First-principles data

Q: What does HSE06 at r2SCAN's lattice give for a Si-for-Hf substitution neighboring a Ta-for-Hf substitution in monoclinic HfO₂ in P2₁/c, No. 14 (charge state 0, C1 symmetry)?
A: The mean Si–O distance (defect Si to 3 O neighbours) is 1.674 Å.